Calculated properties

With r²SCAN, we obtain for monoclinic strontium iron tungstate (P2$_{1}$/c, no. 14) a magnetic moment of 0.4 μB per atom.

With r2SCAN+rVV10, we obtain for Ti3InBi (I4/mmm) a density of 7.78 g/cm³, a cohesive energy of 4.25 eV/atom and a states at Fermi level of 0.444 per eV per atom.

Calculations on NiAlGe2 (P3m1) with r²SCAN yield a volume of 17 Å³ per atom.

Calculations on Li3YMn2Zr2N6 (Cm) with HSE yield a mean altermagnetic splitting in HSE06 of 0.095 eV.

With r²SCAN, we obtain for Fe2Al2Si3 (P42/n) a formation energy of -0.2 eV per atom.

Calculations on tetragonal Mn$_{3}$CuPo$_{4}$ (I$\bar{4}$2m, no. 121) with r2SCAN with spin-orbit coupling, self-consistent yield a self-consistent anisotropy constant K in r2SCAN of -0.24 MJ/m³ and a self-consistent anisotropy energy per magnetic atom in r2SCAN of -0.132 meV.

With r²SCAN, we obtain for monoclinic sodium copper oxide (Na$_{3}$Cu$_{4}$O$_{8}$) (C2/m, no. 12) a density of 4.21 g/cm³, an energy above competing phases of 71 meV/atom, a cohesive energy of 3.73 eV/atom and a states at Fermi level of 0.37 per eV per atom.

With r2SCAN+rVV10, we obtain for monoclinic cobalt gold selenide (Co$_{2}$Au$_{2}$Se$_{5}$) (P2/m, no. 10) a volume of 20 Å³ per atom.